Simulation summary

the reaction Mo(OH)* + H* → Mo* + H2O* on Mo(321); harmonic transition-state theory on RPBE//rev-vdW-DF2 (remark: the saddle is only one stage's, and another may be higher; DFT didn't follow the whole path); log10 of the forward rate constant in s⁻¹ (200 °C, per site at unit coverages): -5.5; log10 of the forward rate constant in s⁻¹ (300 °C, per site at unit coverages): -2.0; log10 of the forward rate constant in s⁻¹ (400 °C, per site at unit coverages): 0.4; log10 of the backward rate constant in s⁻¹ (300 °C, per site at unit coverages): 9.7
CHCHC* fragmentation step giving CHC* + CH* on an Ru(10-11) slab; harmonic transition-state theory on RPBE//rev-vdW-DF2; log10 of the forward rate constant in s⁻¹ (200 °C): 7.4; log10 of the forward rate constant in s⁻¹ (300 °C): 8.4; log10 of the forward rate constant in s⁻¹ (400 °C): 9.1; log10 of the backward rate constant in s⁻¹ (300 °C, per site at unit coverages): 2.0